First-principles data

| crystal | system | theory | shortest Pd-Mo distance from the solute [angstrom] | net Bader charge of the Pd solute [e] | Pd solute Voronoi volume [Å^3] |
|---|---|---|---|---|---|
| Pd impurity in the Σ5 (001) twist GB of bcc Mo | most stable site, one solute atom per 0.99 nm² | DFT-r2SCAN | 2.53 | -0.92 | 16.5 |